formula  symmetry  case  theory  remark  result  expt.
Sc₂InGaO₆  R3, No. 146  uniaxially strained by -1% along [0001]  PBEsol  -  elastic strain energy 0.786 meV/atom; uniaxial stress (tension positive) -1.913 GPa  -
Si₂CGe  R3m, No. 160  (0001) plane strained biaxially by +0.8%  GFN1-xTB (tight binding)  -  near-Fermi-level density of states (DOS, window half-width ≈ 0.2 eV) 0.102 states/eV per atom; elastic strain energy 1.215 meV/atom; mean biaxial stress (tension positive) 1.519 GPa  -
SbIn  Pm3̄m, No. 221  same cell size and shape as RhIn  rev-vdW-DF2  -  calculated electronic band gap 0.00 eV  unstrained SbIn (ZnS type, F-43m): band gap 0.17 eV (298 K)
PtNiGe  Pm, No. 6  (010) plane strained biaxially by -0.8%  PBE  -  near-Fermi-level density of states (DOS, window half-width ≈ 0.4 eV) 0.306 states/eV per atom; elastic strain energy 0.517 meV/atom; mean biaxial stress (tension positive) -0.756 GPa  -
RuCo₃NiSi₁₀  Cm, No. 8  at 4 GPa  r2SCAN  -  cell volume per atom 12.8 Å³/atom  -
SnGeSi4N8  Pm  +1.5% uniaxial strain along [001]  GFN1-xTB (tight binding)  -  cell volume per atom 11.8 Å³/atom  -
Cd2Sb2Te5  P-3m1  +2.25% uniaxial strain along [11-20]  LDA  -  calculated electronic band gap 0.00 eV  -
spinel CdAl₂O₄  -  -  CHGNet 0.3.0 (machine-learned potential)  -  Voigt–Reuss–Hill shear modulus 54.16 GPa; Hill Young's modulus EH 146.9 GPa; C11 207.3 GPa; C12 152.2 GPa; C44 84.95 GPa; νH 0.356  -
AuHO₂  -  2D form  PBEsol+D4  doubtful  electron affinity 4.92 eV  -
TiSiO4  Cmmm  -  optB88-vdW  -  wavenumber of the lowest-lying optical phonon at the Brillouin zone centre (negative if imaginary) 109.2 cm^-1  -
TaNbN₂  C2/m, No. 12  -  r2SCAN  -  near-Fermi-level density of states (DOS, window half-width ≈ 0.2 eV) 0.299 states/eV per atom  -
GeSi₂N₄  R3m, No. 160  -  r2SCAN+rVV10  -  CBM effective mass 0.37 m_0  -